{"compound": "amorphous HfO2 between TiN(001) electrodes with 5.2 more O per nm²", "system": "added O atom (bonded to 5 Ti at 2.08 to 2.20 Å; 2.3 Å into the electrode from the electrode's outer plane) at interstitial O (2.3 Å into the electrode from the electrode's outer plane) in a stack", "method": "r²SCAN ΔSCF", "remark": "atoms' shifts narrowly missed their lab check; one small model of the interface; the stack has a lower, rebuilt form; includes a wider rearrangement of the stack; the shift's zero is unsure by a few tenths of an eV; includes this model's interface dipole", "core-level O 1s binding-energy shift (relative to the mean line 3 to 5.5 Å from the metal in the amorphous HfO2 without the defect) [eV]": 0.86}
{"compound": "amorphous InZnO_x (In/Zn = 1/1)", "system": "O atom (neighbours In at 2.09 Å (which has 6 O), In at 2.14 Å (6 O), In at 2.23 Å (5 O); 2.82 Å from the defect) at interstitial H (charge -1; as H on metal; nearest metals Zn at 1.7 Å, In at 1.9 Å, Zn at 2.5 Å, Zn at 3.2 Å and In at 3.3 Å)", "method": "HSE06 ΔSCF on r²SCAN geometries", "remark": "not checked against measurements; a learned potential made the glass; usually not the lowest form at this charge; without the cell's charged background, about 0.2 eV higher per unit of positive charge", "core-level O 1s binding-energy shift (relative to its element's mean in the defect-free film) [eV]": -0.81}